DFT results

Zr2TiCo3Cu6 (space group Cmmm) | EAM (force field) (remark: doubtful: it relaxed to a cell whose proportions differ from the given one's by over 8%) | volume: 13 Å³ per atom
AuGaTe2 (space group I-42d, tetragonal) | LDA | volume: 29 Å³ per atom
GeH3BCl5PSi (space group P21/m, monoclinic), 1 GPa | PET-OMAD-S+D3(BJ) (machine-learned potential) | volume: 20 Å³ per atom
Ga7AlAs2Sb6 (space group Pm, monoclinic) | r2SCAN | volume: 27 Å³ per atom